cuprite (red copper oxide), Zn_Cu, charge +1, atom: O with 1 Zn at 1.85 Å and 3 Cu at 1.85 Å, 1.9 Å from the defect
functional: PBEsol ΔSCF on r2SCAN geometries
remark: such values missed their lab check; less sure, as charge may have moved towards the hole
core-level O 1s binding-energy shift (relative to the perfect crystal): 0.74 eV

gas-phase dissociation Te(NH2)(NEtMe) → Te(NH2) + NEtMe
functional: CCSD(T)//ωB97X-D3(BJ)
remark: not checked against measurements
bond dissociation energy at 0 K: 1.91 eV

beta-trisilicon tetranitride, V_N, lowest formation energy configuration for each q
functional: r2SCAN
remark: not checked against measurements
relaxation volume (charge +1, Fermi level at the valence band top): -2.5 Å³
relaxation volume (charge +1, Fermi level at the conduction band bottom): -0.2 Å³
slope of the formation energy with tensile biaxial strain in the (001) plane (charge +1, Fermi level at the valence band top): 75 meV/%
slope of the formation energy with tensile strain under uniaxial stress along [100] (charge +1, Fermi level at the valence band top): 22 meV/%

the reaction Si2Cl6* → SiCl2SiCl3* + Cl* on Si-terminated hexagonal MoSi2(10-11)
functional: harmonic transition-state theory on RPBE//rev-vdW-DF2
remark: the reactant is unbound in this method, so this means little
log10 of the forward rate constant in s⁻¹ (200 °C): -0.1
log10 of the forward rate constant in s⁻¹ (300 °C): 2.0
log10 of the forward rate constant in s⁻¹ (400 °C): 3.5

surface reaction SiF₂_ads → SiF_ads + F_ads on single-crystal W(110)
functional: harmonic transition-state theory on rev-vdW-DF2
remark: this method missed its lab check on barriers
log10 of the forward rate constant in s⁻¹ (200 °C): 10.7
log10 of the forward rate constant in s⁻¹ (300 °C): 11.0
log10 of the forward rate constant in s⁻¹ (400 °C): 11.2
log10 of the backward rate constant in s⁻¹ (300 °C, per site at unit coverages): 7.4
log10 of the reaction probability per collision from the gas (300 °C): 0.0

the gas-phase reaction Ru(C6H6) + C6H5OH → RuH(OC6H5)(C6H6), second reactant: a molecular model of a phenolic hydroxyl; surface modeled: an oxidised carbon mask, or a resist
functional: ωB97M-V//ωB97X-D3(BJ) (ωB97X-V for some structures)
remark: not checked against measurements; another of the model's groups binds in the highest saddle, which may lie too low
activation enthalpy at 298 K (from separated reactants, triplet path): 21.1 kJ/mol

t-phase ZrO₂ (P42/nmc) with 6.25% Gd (cation-site basis) and 1.56% compensating O vacancies (O-site basis), epitaxial constraint: polar phase (111), biaxial strain -2%, orientation of lowest energy for this phase, 1 SQS, Zr₃₀Gd₂O₆₃
functional: r2SCAN+rVV10
remark: this method missed its lab check; the polar phase is strongly distorted
energy relative to the polar Pca21 film: -13.3 meV per formula unit

gaseous Rh(allyl)(CO)3⁻, doublet, rearranged, anion of: (allyl)tricarbonylrhodium
functional: ωB97X-D3(BJ)
shortest Rh-C distance: 1.894 Å

YCo₂Si₂ in I4/mmm
functional: RPBE
remark: not checked against measurements
Fermi surface area summed over both spins: 21.3 Å⁻²
mean Fermi velocity: 4.21 ×10⁵ m/s
density of states at the Fermi level: 0.557 states/(eV atom)

non-crystalline In–Ga–Zn oxide with [In]:[Ga]:[Zn] = 2:1:2, O atom (bonded to 2 In and 2 Zn at 1.96 to 2.17 Å), sample 1, generated by quenching, no defect introduced
functional: r2SCAN with semicore states
remark: such values missed their lab check; a learned potential made the glass
quadrupole coupling C_Q of ¹⁷O: 1.90 MHz

CH2CCHCCH adsorbed on Mo(111)
functional: detailed balance with unit sticking on RPBE//rev-vdW-DF2
remark: the same calculation in rev-vdW-DF2 missed its lab check on binding energies
log10 of the desorption rate constant in s⁻¹ (200 °C): -19.3
log10 of the desorption rate constant in s⁻¹ (300 °C): -12.4
log10 of the desorption rate constant in s⁻¹ (400 °C): -7.6

H₃PO₄-assisted hydrolysis of the Si–F bond in Si(OH)₃-F in aqueous solution, with 3 extra explicit water molecules and 1 M etchant, via an associative route
functional: PBE0-D3(BJ)/SMD//B3LYP-D4
remark: this method missed its lab check; in ωB97M-V/SMD it lies below a neighboring minimum, so is no barrier from that side
Gibbs energy of the second transition state relative to the separated reactants (H transfer, 25 °C): 47.7 kJ/mol

4H-SiC(0001) with single-bilayer steps and hydrogen passivation everywhere but the reaction site, reaction SiHCl3(g) → SiCl3* + H* (dissociative adsorption; SiCl3 goes to the C atom and H to the Si atom) at an atom of a step's edge and the lower terrace's nearest (bare C and bare Si), surface supercell of 2.62 nm²
functional: transition-state theory on r2SCAN+rVV10
remark: this method missed its lab check on barriers
log10 of the rate of crossing the barrier in s⁻¹ (from the gas at 1 Torr, per free site, 1100 °C): 1.6
log10 of the rate of crossing the barrier in s⁻¹ (from the gas at 1 Torr, per free site, 1350 °C): 1.6
log10 of the rate of crossing the barrier in s⁻¹ (from the gas at 1 Torr, per free site, 1600 °C): 1.7
log10 of the rate constant of crossing the barrier in s⁻¹ (from the adsorbed state, 1100 °C): 10.8

Si dangling bond back-bonded to three C atoms near the interface of SiO₂ on the polar (0001) and (000-1) faces of 4H-SiC, 0.8 Å into the 4H-SiC from interface 1, the Si face, (0001), of 4H-SiC against SiO2, total charge 0, reaction: Si-H + NH3 → Si-NH2 + H2
functional: RPBE
remark: one path at one site in one model; the bonds that change differ from those named; not checked against measurements
reaction energy (final less initial state): 0.06 eV

gaseous SeF3, name: selenium trifluoride
functional: PBE0-D3(BJ)//ωB97X-D3(BJ)
remark: this method's mean absolute error is over its lab check's limit
adiabatic electron affinity: 3.05 eV

an extra B atom in amorphous Ta2N, in one cell, at the highest saddle of the easiest endless path, with nearby atoms N 2.13, Ta 2.15, Ta 2.19, Ta 2.26, Ta 2.31, Ta 2.63 Å away, without zero-point energy
functional: RPBE on rescaled r2SCAN geometries
remark: not checked against measurements; for H in metallic glasses such barriers are mostly above the measured ones; a learned potential made the glass
activation energy of permeation (per atom, from α-rhombohedral B): 1.78 eV
activation energy of diffusion: 3.25 eV